Simulation summary

At the r²SCAN level, BiGa2Al(BO3)4 (C2) (remark: signs depend on the cell's orientation) shows a bare electronic contribution to r22 of -0.99 pm/V, a bare electronic contribution to r61 of 0.57 pm/V, a bare electronic contribution to r12 of 0.58 pm/V, a bare electronic contribution to r43 of 0.48 pm/V, a bare electronic contribution to r41 of -0.48 pm/V and a bare electronic contribution to r52 of -0.48 pm/V.
According to r²SCAN, γ-BaAlF5 (P21) (remark: signs depend on the cell's orientation) has a bare electronic contribution to r12 of 0.14 pm/V, a bare electronic contribution to r61 of 0.15 pm/V, a bare electronic contribution to r32 of -0.12 pm/V, a bare electronic contribution to r22 of -0.33 pm/V, a bare electronic contribution to r43 of -0.12 pm/V and a bare electronic contribution to r63 of -0.02 pm/V.
According to r²SCAN, Na3ReO5 (P3121) (remark: signs depend on the cell's orientation) has a bare electronic contribution to r41 of 0.00 pm/V and a bare electronic contribution to r11 of -0.21 pm/V.
At the r²SCAN level, Mg4B6O13 (I-43m) (remark: signs depend on the cell's orientation) shows a bare electronic contribution to r41 of -0.56 pm/V.
At the r²SCAN and r²SCAN+rVV10 level, zinc-blende InP (F-43m) (remark: signs depend on the cell's orientation) shows a bare electronic contribution to r41 of -3.18 pm/V.
At the r²SCAN and r²SCAN+rVV10 level, ordered W0.5Mo0.5Se2 (P-6m2) (remark: signs depend on the cell's orientation) shows a bare electronic contribution to r22 of 0.21 pm/V.
At the r²SCAN level, LaSnSbO6 (P312) (remark: signs depend on the cell's orientation) shows a bare electronic contribution to r22 of 0.07 pm/V and a bare electronic contribution to r41 of 0.00 pm/V.
At the r²SCAN and r²SCAN+rVV10 level, Sr3P4 (Fdd2) (remark: signs depend on the cell's orientation) shows a bare electronic contribution to r23 of -1.19 pm/V, a bare electronic contribution to r51 of 0.13 pm/V, a bare electronic contribution to r13 of 0.10 pm/V, a bare electronic contribution to r33 of -0.96 pm/V and a bare electronic contribution to r42 of -1.31 pm/V.